[SevenNet-l3i5 (machine-learned potential)] GaCo2As (P21, No. 4) (remark: without LO-TO splitting): highest zone-center phonon = 302 cm⁻¹
[PET-OMAD-S+D3(BJ) (machine-learned potential)] W2S3Te (Pmn21, No. 31) (remark: without LO-TO splitting): highest zone-center phonon = 430 cm⁻¹
[EAM (force field)] NiPt3Fe2 (P2/m, No. 10) (remark: without LO-TO splitting): highest zone-center phonon = 238 cm⁻¹
[PBEsol] TiNiSi (F-43m) (remark: without LO-TO splitting): highest zone-center phonon = 344 cm⁻¹
[PBE] Al3ZnNi3Fe (P4mm, No. 99) (remark: without LO-TO splitting): highest zone-center phonon = 369 cm⁻¹
[MACE-MPA-0 (machine-learned potential)] WVTaSi6 (I4mm, No. 107) (remark: without LO-TO splitting): highest zone-center phonon = 391 cm⁻¹
[PBEsol] NiFe2Ru (P4/mmm, No. 123) (remark: without LO-TO splitting): highest zone-center phonon = 245 cm⁻¹
[SevenNet-l3i5 (machine-learned potential)] GaIn2Te2Se (P3m1, No. 156) (remark: without LO-TO splitting): highest zone-center phonon = 123 cm⁻¹
[PBEsol] Sn2CGe (P63mc) (remark: without LO-TO splitting): highest zone-center phonon = 534 cm⁻¹
[r2SCAN] Li2ScInO4 (I-4m2) (remark: without LO-TO splitting): highest zone-center phonon = 589 cm⁻¹
[PBE] Pt3Ti3Ge2Si (P3m1, No. 156) (remark: without LO-TO splitting): highest zone-center phonon = 310 cm⁻¹
[PBEsol] CrTiN2 (P4/mmm, No. 123) (remark: without LO-TO splitting): highest zone-center phonon = 549 cm⁻¹